| crystal | symmetry | case | theory | remark | result |
|---|---|---|---|---|---|
| hafnium orthosilicate | I4$_1$/amd | $\mathrm{Ni_{Hf}}$ defect, N↑ − N↓ equivalent to 3 μB at q = +1 and 2 μB at q = 0 | DD-r²SCAN | such barriers missed their lab check, and real ones can be far lower | hole capture barrier E$_b$ (classical, CCD, initial charge state q = 0) 0.05 eV; Marcus barrier for hole capture in charge state 0 0.04 eV |
| amorphous indium-gallium oxide (1:5 In:Ga) | - | metal atom (of those within 4 Å) whose 1s level changes most at interstitial H (charge +1) | HSE06 on r²SCAN geometries | such values missed their lab check; a learned potential made the glass; some sites include a lasting rearrangement of the glass | average magnitude of C_Q(⁷¹Ga) over 24 such Ga sites 19.7 MHz; lowest gallium-71 quadrupolar coupling magnitude C_Q across 24 sites where the atom is gallium 3.6 MHz; upper end of the range of unsigned ⁷¹Ga quadrupole couplings C_Q at 24 such gallium sites 31.9 MHz; SD (1σ) of absolute ⁷¹Ga C_Q values (24 Ga sites) 6.9 MHz; mean absolute value of the quadrupole coupling C_Q of ⁷¹Ga at the 16 sites bonded to 4 O atoms 19.6 MHz; mean absolute value of the quadrupole coupling C_Q of ⁷¹Ga at the 6 sites bonded to 5 O atoms 17.4 MHz |
| diffusion of W within the plane of the Σ3 (111)/[1$\bar{1}$0] symmetric tilt GB of FCC Rh | - | - | PBEsol | the same calculation in r2SCAN missed its lab check | diffusion activation energy along [1$\bar{1}$0], including any defect formation 3.97 eV; diffusion activation energy along [11$\bar{2}$], including any defect formation 3.97 eV; activation energy difference relative to bulk diffusion, along the easiest direction -0.46 eV; activation energy of the triple product sδD_gb minus that of bulk diffusion (easiest direction) -0.53 eV |
| gallium(III) nitride | - | ($\mathrm{Ca_{Ga}}$ + $\mathrm{B_{Ga}}$) complex, charge 0, Cs symmetry, local vibrational mode: the 3rd highest of 9, mostly of atoms other than the defect's B | RPBE at r²SCAN's lattice | - | harmonic vibrational wavenumber 825 cm^-1 |
| gaseous SnHMe2 | - | name: hydridodimethyltin | binary-encounter-Bethe (BEB) theory on G0W0 levels//ωB97X-D3(BJ) | not checked against measurements | total electron impact ionisation cross-section at 8 eV 0.0434 Å²; total electron impact ionisation cross-section at 10 eV 0.427 Å²; total electron impact ionisation cross-section at 12 eV 1.18 Å²; total electron impact ionisation cross-section at 15 eV 2.59 Å²; total electron impact ionisation cross-section at 20 eV 5.52 Å²; total electron impact ionisation cross-section at 30 eV 9.14 Å² |
| breaking of the Si-Ge bond in a cluster model of SiGe, Si(OH)$_3$-Ge(SiH$_3$)$_3$, on reaction with OH⁻ in the aqueous phase | - | 1 M etchant, 3 more waters treated explicitly, associative channel | ωB97M-V/SMD//B3LYP-D4 | this method missed its lab check; in ωB97M-V/SMD it lies below a neighboring minimum, so is no barrier from that side | G(TS2) − G(separated reactants) for the Si–Ge bond-breaking step at 25 °C -8.9 kJ/mol |
| InGaZnO4 | P2/m | Li on Zn's site next to Li on Zn's site, Ga and Zn ordered in rows, charge -1, spin 1/2, about Cs symmetry, nucleus: In with 6 O at 2.14 to 2.26 Å, 3.06 Å from the atom with the most spin | r²SCAN on HSE06 geometries | the isotropic part lacks core polarization | Fermi contact hyperfine parameter a of ¹¹⁵In -14.7 MHz; anisotropic ¹¹⁵In hyperfine interaction constant b (A∥ = a + 2b) -0.58 MHz |
| silicon | - | ($\mathrm{Se_{Si}}$ + $\mathrm{B_{Si}}$) complex, net charge 0, electron spin 1/2, roughly Cs local symmetry | HSE06 | probably depends on the cell's size | total boron spin population 0.09 electrons; total selenium spin population 0.02 electrons; total silicon spin population 0.89 electrons |
| W_Ga defect near the interface between amorphous SiO$_2$ and the amorphous InGaZnO$_4$ beneath it | - | within non-crystalline InGaZnO$_4$, 0.3 Å from interface no. 1 | r²SCAN | one site in one model; shallow levels aren't counted | stable charge state at the a-InGaZnO$_4$ VBM 3 e; charge state of lowest formation energy at the conduction band minimum of amorphous InGaZnO$_4$ 2 e |
| organosilica glass (SiCOH) with Si:CH3 = 3:1 (model composition Si$_{30}$C$_{10}$O$_{55}$H$_{30}$) | - | reaction Si-O + H2S → Si-SH + H-O of one molecule with one Si-O bond, attack on the Si of an SiO4 unit at one 1.62 Å bond chosen for a low saddle point, leaving O shared by 2 Si with a bridging angle of 122° | r²SCAN on r²SCAN+rVV10 geometries | barely checked against measurements; the glass is a bond-switching model; probably about 0.2 eV too low, to judge by coupled cluster on molecules | E$_{TS}$ (vs. free gas + empty glass) 1.43 eV; activation energy relative to the molecule's lowest-energy state next to the bond 1.65 eV |
| germanium | - | $\mathrm{Zn_{i}}$ defect, at the measured lattice, charge +1, spin 1/2, about Td symmetry, nucleus: Ge with 4 Ge at 2.44 to 2.45 Å, 4.71 Å from the atom with the most spin, mean of 12 alike | HSE06 | probably depends on the cell's size | atomic spin population (Voronoi partitioning) 0.008 electrons; l = 0 projected spin population in the atom's PAW sphere 0.001 electrons; p-orbital spin population in the atom's PAW sphere 0.004 electrons |
| Al–O cleavage reaction Al(OH)$_2$(H$_2$O)–OSi(OH)$_3$ + HF + H$_3$O⁺ in water (aluminum silicate cluster model) | - | microsolvated by 3 additional H2O, c(preassociated etchant) = 1 mol/L, entering ligand first adds to the metal center | LC-ωPBE-D3(BJ)/SMD//B3LYP-D4 | this method missed its lab check; the change with temperature is unreliable; the metal has fewer neighbors than in many solids, so may react far more easily than its film; the metal may hold too few waters; ωB97M-V's barriers on metals are below measured ones; forms with a further bridge, which can be much lower, were left out | log10 of the reaction rate per bond in 1/s from the Eyring equation at 80 °C with the preassociated etchant complex at 1 M 3.0 |
| Si$_2$H$_6$ adsorbed on Si-terminated CoSi$_2$(111) with 2.7 Cp groups per nm² adsorbed beforehand | - | 1.49 nm² of surface per periodic cell | optB88-vdW//rev-vdW-DF2 | the same calculation in rev-vdW-DF2 missed its lab check on clean surfaces; the search may have missed a lower arrangement of the layer | ΔE$_{ads}$ (negative for stable adsorption) -0.48 eV |
| aluminum nitride | - | ($\mathrm{Zn_{Al}}$ + $\mathrm{Hf_{Al}}$) complex, charge -1, spin 1/2, about Cs symmetry, nucleus: Hf with 5 N at 2.04 to 2.90 Å, part of the defect and with the most spin | HSE06 | - | atomic spin population (Voronoi partitioning) 0.326 electrons; l = 0 projected spin population in the atom's PAW sphere 0.004 electrons; p-orbital spin population in the atom's PAW sphere 0.014 electrons; integrated d spin density inside the atomic PAW sphere 0.196 electrons |
| cation–anion codoped Pca2₁ ZrO$_2$ (Al on 3.12% of cation sites, Cl on 1.56% of anion sites) | - | stress-free, Zr$_{31}$AlO$_{63}$Cl SQS supercell, one configuration | HSE06 | not checked against measurements | isotropic aggregate bulk modulus, (K$_V$ + K$_R$)/2 188 GPa; Hill-averaged shear modulus 99 GPa |
| V | Im-3m | Cl trapped at a vacancy, vacancies in equilibrium, under 1 bar each of HCl and H2, if no compound forms | PBEsol on rescaled r²SCAN geometries | not checked against measurements; run without spin, though r2SCAN would give the crystal moments | base-10 logarithm of the solid solubility of chlorine at 100 °C in atoms per matrix atom -26.5; base-10 logarithm of the solid solubility of chlorine at 400 °C in atoms per matrix atom -16.3; base-10 logarithm of the solid solubility of chlorine at 800 °C in atoms per matrix atom -11.5 |
| clean Mo(110) | - | band of the twist of CH2 bonded to C and Ru (mixed with the rock of CH2 bonded to C and Ru; the higher in wavenumber of 2 such; one mode per cell) at the reacting site after the step Ru(dmbd)(CO)3 → Ru(dmbd)(CO)2* + CO* (dmbd = 2,3-dimethylbutadiene), cell covering 1.1 square nanometres | r²SCAN+rVV10 | such values missed their lab check in r2SCAN+rVV10; the product may have lower forms | ω$_{harm}$ 796 cm^-1; harmonic frequency with H replaced by D 584 cm^-1 |
| single Co atom adsorbed at an A-type, square-microfaceted step of Ru(0001) | - | - | transition-state theory on PBEsol | the same calculation in r2SCAN+rVV10 missed its lab check on barriers; the prefactor is assumed, and may be tenfold off | exchange rate per path for step descent at 25 °C 2.6 s⁻¹; exchange rate per path for step descent at 100 °C 720 s⁻¹; exchange rate per path for step descent at 250 °C 430000 s⁻¹; exchange rate per path for step descent at 400 °C 1.5e+07 s⁻¹ |
| antipolar orthorhombic (Pbca) Hf0.5Zr0.5O2 with S on 6.25% of the anion sites | - | stress-free, Hf$_{16}$Zr$_{16}$O$_{60}$S$_4$ SQS supercell, one configuration | r²SCAN+rVV10 | - | ECN(S) 3.6; d$_{mean}$(S), bond length 2.514 Å |
| fluorinated monoclinic ZrO2(-111), with 18.0 F per nm² | - | reaction Zr* + F* + Hacnac(g) → Zr(acnac)* + HF(g) (acnac = 4-iminopent-2-en-2-olate) at a top Zr atom (originally bonded to 6 F; already out on the surface, 6.4 Å from its lattice site), in a rebuilt form of the surface, 1.33 nm² cell | rev-vdW-DF2//r²SCAN+rVV10 | not checked against measurements; includes a rearrangement of the surface; the surface has many rebuilt forms, and lower ones may exist; the surface is metastable, as it has a lower form | reaction energy for uptake of the ligand -0.73 eV |
| Ti(N(CH3)2)2Cl adsorbed on Al-terminated Al3Ti(110) precovered with 8.6 C per nm² | - | 1.4 nm² of surface per periodic cell | rev-vdW-DF2 | the surface itself rearranges; the layer rearranges into a higher form than its reference, and a lower one may exist; an adsorbed state may be short-lived; the layer has a lower arrangement that the search missed; may include a further rebuilding of the surface | shortest adsorbate-surface Ti-Ti bond length 2.64 Å; closest Ti(ads)–Al(surf) contact 2.75 Å; closest N(ads)–Al(surf) contact 1.91 Å; closest Cl(ads)–Al(surf) contact 2.33 Å; maximum Ti–N bond distance in the adsorbate 2.19 Å; maximum C–N bond distance in the adsorbate 1.48 Å |
| gaseous GeCl2(CO) | - | name: carbonyldichlorogermanium | PBE0-D3(BJ)//ωB97X-D3(BJ) | not checked against measurements; another form is lower in this method | adiabatic EA with the anion optimized to a complex of weakly interacting fragments 1.43 eV; vertical detachment energy (VDE) of the anion as a loosely bound fragment complex 1.75 eV |
| silanol-terminated SiO$_2$ (α-cristobalite, (101) face) with 4.9 single ≡Si–OH sites per nm² | - | C atom (bonded to H, 2 C and Sc; C-C 1.42 Å, C-Sc 2.46 Å; one of 8 alike) of intact adsorbed Sc(MeCp)3, at a coverage of 0.61/nm² | r²SCAN ΔSCF on r²SCAN+rVV10 geometries | not checked against measurements; partly dissociated, with a bond stretched by over 18% | core-level C 1s binding-energy shift (relative to C bonded to H, 2 C and Sc in gaseous Sc(MeCp)3, a mean over 8 such atoms) -0.16 eV; initial-state part of the C 1s shift (relative to C bonded to H, 2 C and Sc in gaseous Sc(MeCp)3, a mean over 8 such atoms) 0.28 eV; final-state (screening) part of the C 1s shift (relative to C bonded to H, 2 C and Sc in gaseous Sc(MeCp)3, a mean over 8 such atoms) -0.44 eV |
| HfC | Fm-3m | Fe on C's site, rich limits set by the pure elements or spontaneous vacancies, ignoring other compounds | PBEsol on r²SCAN geometries | not checked against measurements | Fe impurity formation energy in the Hf-rich limit, referenced to bulk Fe 4.61 eV; Fe impurity formation energy in the C-rich limit, referenced to bulk Fe 5.83 eV |
| β-Ga2O3 | C2/m | Mo on Ga's site, on the Ga site with 6 O neighbours at a mean 2.00 Å, net spin 0 μB at charge +3 and 1 μB at charge +2, in a metastable form at charge +3 | r²SCAN | - | ΔQ in the one-dimensional configuration coordinate diagram (+3/+2) 2.15 amu^½ Å; ΔR$_{max}$ between charge states +3 and +2 0.11 Å |
| nickel monoaluminide | Pm$\bar{3}$m | constant hydrostatic P = −2 GPa, (110)[001] shear, other σ$_{ij}$ relaxed, stress and strain referenced to the state under P alone | r²SCAN | - | shear-induced dilatation at 1.4% shear strain 0.0 %; shear-induced dilatation at 3.5% shear strain 0.1 %; shear-induced dilatation at 7% shear strain 0.4 %; shear-induced dilatation at 10.5% shear strain 0.9 %; shear-induced dilatation at 14% shear strain 1.6 %; shear-induced dilatation at 17.5% shear strain 2.4 % |
| hexagonal lanthana | - | ($\mathrm{N_{O}}$ + $\mathrm{Ge_{La}}$) complex, charge 0, on the O site with 4 La at 2.37 to 2.45 Å, atom: O with 1 Ge at 1.81 Å and 3 La at 2.57 to 2.71 Å, 1.8 Å from the defect | HSE06 ΔSCF on r²SCAN geometries | such values missed their lab check | oxygen 1s core-electron binding energy minus its value at the same site in the defect-free lattice 0.86 eV; O 1s BE shift referenced to the mean over O sites in the pristine host 0.99 eV |
| amorphous HfO2 with 6.7 F per nm² | - | Si atom (bonded to 2 N and 2 C) of intact adsorbed SiMe2(NMe2)2, coverage 0.84 per nm² | r²SCAN ΔSCF on r²SCAN+rVV10 geometries | its lab check passed, but had no case like this; one small patch, and a learned potential made the glass; the surface is metastable, as it has a lower form | binding energy E$_b$ of the silicon 2p3/2 level with respect to the vacuum level of the surface without adsorbates (calibrated to one measured line) 107.49 eV |
| the gas-phase reaction TaF5(NH3) → TaF5 + NH3 | - | - | a collision-limit estimate on r²SCAN-D4//PBE0-D3(BJ) | not checked against measurements | log10 of the upper limit to the high-pressure-limit rate constant (s⁻¹) at 200 °C 3.1; log10 of the upper limit to the high-pressure-limit rate constant (s⁻¹) at 300 °C 5.5; log10 of the upper limit to the high-pressure-limit rate constant (s⁻¹) at 400 °C 7.1 |
| the gas-phase ligand exchange SiH2I2 + Al(CH3)2Cl → SiHClI2 + AlH(CH3)2 | - | - | ωB97X-D3(BJ) | - | 298 K reaction entropy at 1 bar 4.2 J/(mol K); ZPE correction to ΔH$_{rxn}$ -4.9 kJ/mol |
| copper | Fm$\bar{3}$m | cleavage along a (111) plane doped with Ag at Cu sites, Ag areal density 2.01 nm⁻², i.e. 1 per 9 in-plane primitive cells, uncharged cell, interlayer spacing 2.06 Å at the cut | PBEsol on rescaled r²SCAN geometries | not checked against measurements | Griffith work of fracture after relaxation (both fracture surfaces together) 3.12 J m⁻² |
| reactant-side complex (gas-phase ligand exchange, RhF$_6$ + SiH$_3$N(CH$_3$)$_2$ → Rh(N(CH$_3$)$_2$)F$_5$ + SiH$_3$F) | - | quartet spin state | ωB97X-D3(BJ) | - | entropy relative to the separated reactants at 298 K and 1 bar -140.5 J/(mol K); Hirshfeld charge of the first reactant fragment -0.60 e; fragment spin population of reactant 1 2.02 |